ReSTe (space group R3m)
functional: LDA
DOS within ~0.2 eV of EF: 0.598 states/eV per atom
⟨vF⟩: 4.245 10⁵ m/s

Sc3CoC4 (space group Immm)
functional: r2SCAN+rVV10
DOS within ~0.2 eV of EF: 0.332 states/eV per atom